First-principles data

SnPt$_{5}$Sb [P4/mmm] by hybrid DFT (HSE06) (remark: doubtful: it includes the strain energy of another functional's geometry) → E$_{form}$ -0.50 eV/atom
Pd$_{8}$Mn [I4/mmm], magnetic moments reversed on every other (110) plane by HSE12s → computed band gap 0.00 eV
NiRu$_{4}$ [I4/m] by DFT (r2SCAN) (remark: doubtful: it includes the strain energy of another functional's geometry) → E$_{form}$ 0.31 eV/atom
K2BaCd2Te4 [C2/m] by hybrid DFT (HSE06) → V/N 40.0 Å3/atom
Ti$_{2}$LaLiO$_{6}$ [R3] by DFT (r2SCAN) → E$_{form}$ -3.36 eV/atom
Sn$_{3}$TiO$_{8}$ [Immm], -1% equibiaxial strain in (001) by hybrid DFT (HSE06) → computed band gap 3.95 eV
ZnFe$_{6}$Ge [P4/mmm] by MACE-MPA-0 (machine-learned potential) → compression modulus 164 GPa
Ta3ReS8 [P-6m2] by LAK → computed band gap 0.00 eV
TlSbF$_{6}$ [R-3m], initial space group C2/m by PET-MAD-S 1.6 (machine-learned potential) → E$_{form}$ -2.48 eV/atom
AlLiC$_{4}$N$_{4}$ [P-43m] by DFT (r2SCAN) → V/N 20.8 Å3/atom
Fe$_{6}$ZrGe$_{4}$Si$_{2}$ [P6/mmm] by PET-OMat-S (machine-learned potential) → compression modulus 132 GPa
TlMoOCl$_{4}$ [C2], under uniaxial strain of +3% in the [001] direction, other dimensions fixed by DFT (r2SCAN) → highest spin magnetic moment among all atomic sites 0.855 μB
Au$_{2}$Sr$_{2}$AsSb [P-6m2] by MACE-MPA-0 (machine-learned potential) → lowest optical-branch frequency at the BZ center (negative for an imaginary mode) 31.14 cm^-1
Ca2P2O7 [C2/m] by DFT (r2SCAN) → mean first-shell distance at the Ca site 2.344 Å
YNb2Al4 [I4/mmm] by MACE-MPA-0 (machine-learned potential) → compression modulus 113 GPa
InKPo [P2$_{1}$/m] by DFT (PBEsol) → E$_{form}$ -0.51 eV/atom
C38H40Cl6N6O2S2 [P-1], at 0.5 GPa by mBEEF → computed direct gap E$_{g}$,dir 0.749 eV
Pb$_{4}$CaBa [Pnma], +4.5% equibiaxial strain in (010) by hybrid DFT (HSE06) → V/N 35.9 Å3/atom
Fe$_{2}$Sr$_{3}$O$_{4}$F$_{2}$ [I4/mmm] by PET-OMat-S (machine-learned potential) → V/N 15.0 Å3/atom
Si2H2Cl4 [P21/c] by r2SCAN+rVV10 (remark: doubtful) → electron effective mass 1.84 m₀
Cd$_{4}$SSe$_{3}$ [Pmm2] by DFT (r2SCAN) → electron effective mass 0.11 m₀
Sc$_{2}$AsSb [Fd-3m] by HSE12s → computed band gap 0.00 eV
Co2Pd3Fe [Pmm2], -1% uniaxial strain along [001] by DFT (r2SCAN) → density of states within about 0.2 eV of the Fermi energy 0.792 states/eV per atom, degree of spin polarisation around E$_{F}$ -68.74 %, highest spin magnetic moment among all atomic sites 3.246 μB
In$_{2}$Au$_{2}$Sb [P-3m1], -2% equibiaxial strain in (0001) by SevenNet-0 (machine-learned potential) → total energy per atom referenced to zero strain 2.457 meV/atom, average of the two in-plane principal stresses (tension taken as positive) -0.771 GPa
SiN2 [Pa-3], +2.4% biaxial strain in the (001) plane, other dimensions held by GFN1-xTB (tight binding) (remark: doubtful) → electron effective mass 1.98 m₀
ZrTe2O6 [P-3m1] by evGW@r2SCAN → computed band gap 5.80 eV
HgSnBi2 [P4/mmm] by hybrid DFT (HSE06) → density of states within about 0.4 eV of the Fermi energy 0.441 states/eV per atom
Sr3SnF2 [Cmcm], at 1 GPa by DFT (r2SCAN) → median energy of optical transitions 2.534 eV
SnNi$_{4}$Si$_{3}$ [Cmm2] by hybrid DFT (HSE06) → computed band gap 0.00 eV
Sn$_{2}$Ge$_{3}$Se$_{5}$ [R-3m] by DFT (r2SCAN) → E$_{form}$ -0.23 eV/atom
Al$_{2}$Cd$_{2}$Se$_{3}$Te$_{2}$ [P-3m1], +1.5% equibiaxial strain in (0001) by PBEsol+D3 → computed band gap 1.06 eV
Al$_{2}$CoIr$_{2}$MoTi$_{2}$ [P-4m2] by MACE-MPA-0 (machine-learned potential) → elastic stiffness constant C$_{44}$ 109.6 GPa, Hill-averaged Poisson ratio 0.308, isotropic aggregate V$_{P}$ 5.879 km/s, S-wave velocity of the polycrystalline material 3.096 km/s, elastic-constant Debye temperature T$_{D}$ 425.6 K